We ran rev-vdW-DF2 on a sheet of BiSbSeTe2 (R3m) (3 layers) and found that its ⟨d<sub>NN</sub>⟩ is 3.034 Å, its geometric thickness (center to center of the outermost atoms) is 27.30 Å and its average interlayer spacing is 10.06 Å. We ran PBEsol on a sheet of HfSn2STe3Se2 and found that its ⟨d<sub>NN</sub>⟩ is 2.707 Å, its geometric thickness (center to center of the outermost atoms) is 4.111 Å, its unit cell dimension a is 3.738 Å, its lattice parameter b is 20.65 Å, its mean nearest-neighbour (NN) distance of selenium for a coordination number of 3 is 2.716 Å and its mean nearest-neighbour (NN) distance of tellurium for a coordination number of 3 is 2.922 Å. When the (001) surface of V2B3 (Cmcm) (10.4 Å film) is calculated with PBE, the ⟨d<sub>NN</sub>⟩ is 1.929 Å, the separation of the film's two opposite outermost atomic planes is 8.969 Å and the shortest interatomic distance is 1.696 Å. We ran PBEsol on the (0001) surface of SnO2 (P3121) (10.4 Å film) and found that its ⟨d<sub>NN</sub>⟩ is 1.946 Å, its separation of the film's two opposite outermost atomic planes is 8.211 Å and its shortest interatomic distance is 1.923 Å. When a slab cut parallel to the (110) plane of CZr (about 8 Å thick, with Hf for the outermost Zr) is calculated with PBEsol, the ⟨d<sub>NN</sub>⟩ is 2.244 Å, the geometric thickness (center to center of the outermost atoms) is 6.468 Å and the substituent–host nearest-neighbor distance in the film is 2.172 Å. When a slab cut parallel to the (110) plane of ClK (about 9 Å thick, with Rb for the outermost K) is calculated with PBE, the ⟨d<sub>NN</sub>⟩ is 3.154 Å, the geometric thickness (center to center of the outermost atoms) is 6.811 Å and the substituent–host nearest-neighbor distance in the film is 3.176 Å. When a (010) slab of C<sub>3</sub>NbTaV (Imm2) (6.6 Å film) is calculated with PBE, the ⟨d<sub>NN</sub>⟩ is 2.111 Å, the separation of the film's two opposite outermost atomic planes is 4.541 Å and the shortest interatomic distance is 1.985 Å. When the (11-20) surface of HfTiTaN3 (P3m1) (7.7 Å film) is calculated with LDA, the ⟨d<sub>NN</sub>⟩ is 2.044 Å, the separation of the film's two opposite outermost atomic planes is 6.199 Å and the shortest interatomic distance is 1.974 Å. When a (110) film of GaP (about 10 Å thick, with Sb for the outermost P) is calculated with PBEsol, the ⟨d<sub>NN</sub>⟩ is 2.371 Å, the geometric thickness (center to center of the outermost atoms) is 8.885 Å and the substituent–host nearest-neighbor distance in the film is 2.541 Å. When the (11-20) surface of Sn2SSe (R-3m) (8.4 Å film) is calculated with PBE, the ⟨d<sub>NN</sub>⟩ is 2.694 Å, the separation of the film's two opposite outermost atomic planes is 6.622 Å and the shortest interatomic distance is 2.653 Å. We ran PBEsol on a (11-20) slab of Cd<sub>2</sub>S<sub>5</sub>Zn<sub>3</sub> (R3m) (3.9 Å film) and found that its ⟨d<sub>NN</sub>⟩ is 2.282 Å, its separation of the film's two opposite outermost atomic planes is 2.633 Å and its shortest interatomic distance is 2.237 Å. When a (100) slab of AlN<sub>5</sub>Sc<sub>4</sub> (C2/m) (18.2 Å film) is calculated with PBE, the ⟨d<sub>NN</sub>⟩ is 2.116 Å, the separation of the film's two opposite outermost atomic planes is 16.82 Å and the shortest interatomic distance is 1.883 Å. We ran LDA on the (001) surface of rock-salt CdS (Fm-3m) (10.8 Å film) and found that its ⟨d<sub>NN</sub>⟩ is 2.617 Å, its separation of the film's two opposite outermost atomic planes is 8.130 Å and its shortest interatomic distance is 2.586 Å. When the (010) surface of VFeB2 (Amm2) (6.0 Å film) is calculated with PBE, the ⟨d<sub>NN</sub>⟩ is 1.932 Å, the separation of the film's two opposite outermost atomic planes is 4.409 Å and the shortest interatomic distance is 1.698 Å. When a slab cut parallel to the (0001) plane of Cu (about 13 Å thick, with Ir for the outermost Cu) is calculated with PBE, the ⟨d<sub>NN</sub>⟩ is 2.572 Å, the geometric thickness (center to center of the outermost atoms) is 10.74 Å and the substituent–host nearest-neighbor distance in the film is 2.668 Å. We ran PBEsol on the (11-20) surface of TiTaCN (R3m) (7.7 Å film) and found that its ⟨d<sub>NN</sub>⟩ is 2.067 Å, its separation of the film's two opposite outermost atomic planes is 6.196 Å and its shortest interatomic distance is 1.994 Å.